## amorphous CaMgSi2O6, reaction Ca-O + H2O → Ca-OH + H-O of one molecule with one Ca-O bond, at one 2.24 Å bond picked for a low transition state, with the attacked Ca bonded to 5 O, and the leaving O to 1 Si, 1 Mg and 1 Ca at angles of 99° and 107° to the bond, with the molecule beside it, before it reacts
r²SCAN+rVV10 results
remark: a learned potential made the glass; other bonds change too
Bader charge of the attacked Ca: 1.61 e
Bader charge of the leaving O: -1.59 e
Bader charge of the molecule's O: -1.38 e
Bader charge of the transferred H: 0.64 e